Simulation summary

PBE0 run on MgCd2SeSTe [Cm] (remark: doubtful: it includes the strain energy of another functional's geometry) finished: energy of mixing from MgCd2S2Te and MgCd2Se2Te in the Imm2 structure = 1.264 meV/atom